Computed values

- Σ73 (1 1 12)[1-10] symmetric tilt grain boundary in bcc Ta: DFT-r2SCAN minimum Ta–Ta separation 2.60 Å